Calculations on an O atom (bonded to 2 In and 1 Zn; 2.47 Å from the defect) at an O vacancy holding one H (charge -1; as H on metal; the missing O was bonded to 3 In and 1 Zn; nearest metals In at 1.7 Å, Zn at 2.0 Å, In at 2.5 Å, In at 2.7 Å and In at 2.8 Å) in InGaZnO4 (amorphous, low density, 5.53 g/cm³) with r²SCAN (remark: such values missed their lab check; a learned potential made the glass; it may ionize in a larger cell; metals trap two of the electrons, and in HSE06 such forms are almost never as stable as charge +1) yield a quadrupole coupling C_Q of ¹⁷O of 4.02 MHz and a field-gradient asymmetry η of 0.88.